ordered AgAlSe0.5S1.5 in C2 by r2SCAN+rVV10 → net spin moment 0.0 μB per atom
Co2NiGe2 in Pmma by PBEsol → net spin moment 0.0 μB per atom
palladium(II) selenide (PdSe) in P42/m by r2SCAN+rVV10 → net spin moment 0.0 μB per atom
Ti4CoPd in P4/mmm by r2SCAN+rVV10 (remark: the magnetic order is undecided) → net spin moment 0.1 μB per atom